DFT results

Q: What does GAM give for ordered In0.4Ga0.4Al0.2As0.4Sb0.6 (Cm, monoclinic)?
A: The Ga4AlAs2Sb3–In4AlAs2Sb3 mixing energy (Cm endmembers as reference) is 5.052 meV/atom.